At the r2SCAN+U level, cubic Mn7NaO12 shows an interband ε2 (0.5 eV) of 5.2, an interband ε2 (0.75 eV) of 4.0, an interband ε2 (1 eV) of 4.4, an interband ε2 (1.25 eV) of 4.0, an interband ε2 (1.5 eV) of 3.0 and an interband ε2 (2 eV) of 3.8. According to r²SCAN, Ni4Pr3Ge4 [Immm] has a volume of 18.8 Å³ per atom.